crystal	symmetry	case	method	result
CaGa2Nd2O7	No. 36	-	r2SCAN meta-GGA	modulus of elasticity in shear 73.7 GPa; modulus of elasticity in tension 193 GPa
Y2NiS	Cmcm	-	r2SCAN meta-GGA	heat of formation -1.32 eV per atom
Cs2NaLi4SbTe2	I4/mmm	(001) surface	HSE06, as a correction to r²SCAN+rVV10	HSE06 ionization potential 1.48 eV; hybrid-functional (HSE06) electron affinity at the most stable facet -0.49 eV
AlVSiO6	I-42d	-	r2SCAN meta-GGA	crystal density 2.21 g/cm3; energy relative to competing phases 100 meV per atom; E_coh 6.14 eV per atom
Co2MnMo	No. 225	-	r2SCAN meta-GGA	modulus of elasticity in shear 119 GPa; modulus of elasticity in tension 301 GPa
Ni2MnAl	Fm-3m	-	r2SCAN meta-GGA	crystal density 6.91 g/cm3; energy relative to competing phases -14 meV per atom; E_coh 4.53 eV per atom; density of states at the Fermi level 0.77 per eV per atom
Al3InS4	No. 194	-	r²SCAN+rVV10	modulus of elasticity in shear 19 GPa; modulus of elasticity in tension 48 GPa
CsSbSr	No. 129	-	r²SCAN+rVV10	modulus of elasticity in shear 7 GPa; modulus of elasticity in tension 19 GPa
Zn8Ge3SiO16	P-4m2	-	r2SCAN meta-GGA	modulus of elasticity in shear 76 GPa; modulus of elasticity in tension 203 GPa
N3OZr4	No. 221	-	r2SCAN meta-GGA	magnetic moment 0.00 μB/atom
CrNaP	No. 129	-	r²SCAN+rVV10	magnetic moment 0.00 μB/atom
Se9Ta4	No. 156	treated as non-magnetic	r²SCAN+D4	average volume per atom 25.6 A^3/atom